Computed values

When SrCu2O3 (Pmmn, #59) is calculated with BLYP, the mean atomic volume is 14 Å³/atom.
When Cd3Mg2Se4Te (Imm2, #44) is calculated with SevenNet-l3i5+D3(BJ) (machine-learned potential), the E_f is -0.8 eV per atom.
When Sr4SeTe3 (Cmmm) (+1.2% uniaxial strain along [100]) is calculated with MVS, the hole effective mass (harmonic mean over directions) is 0.464 mₑ.
We ran DFT-PBEsol on La3YIn4 (P4/mmm, #123) (uniaxial [100] strain of +3%) and found that its computed band-gap energy is 0.0 eV.
We ran DFT (LDA) on 1T-niobium diselenide (P-3m1, #164) and found that its density of electronic states g(E) within roughly 0.2 eV on either side of the Fermi level is 0.612 states/eV per atom, its average electron speed at the Fermi level is 4.518 10⁵ m/s, its isotropic shear modulus μ (Hill approximation) is 38.00 GPa, its aggregate Young's modulus Y (VRH) is 92.58 GPa, its elastic stiffness constant C11 is 156.6 GPa and its elastic stiffness constant C12 is 32.71 GPa.
We ran DFT (LDA) on AgAuSn (F-43m, #216) and found that its lowest optical phonon frequency at Γ (imaginary shown as negative) is 124.3 cm-1.
When Ba2SrP2O8 (R-3m, #166) is calculated with evGW0@PBEsol, the computed band-gap energy is 8.2 eV.
When Hf2ZrTiO8 (C2/m, #12) ((001) biaxial strain, ε = +1.5%) is calculated with MACE-MPA-0 (machine-learned potential), the strain energy per atom is 4.898 meV/atom and the mean in-plane normal stress in the tension-positive convention is 4.209 GPa.
When KNiGaF6 (P312, #149) is calculated with PBEsol+DMFT, the largest screened d-shell local moment in the paramagnetic phase is 1.932 μ_B and the max. d-shell μ_inst is 1.949 μ_B.
When Sr2SH2 (P-3m1, #164) is calculated with vdW-DF-cx (remark: without LO-TO splitting), the highest optical phonon frequency at Γ is 889 cm-1.
We ran DFT-PBEsol on Au3Ag4 (Immm, #71) (uniaxial [100] strain of +1.5%) and found that its mean atomic volume is 17 Å³/atom.
When Pd7Cd (Fm-3m) is calculated with GFN1-xTB (tight binding), the incompressibility is 123 GPa.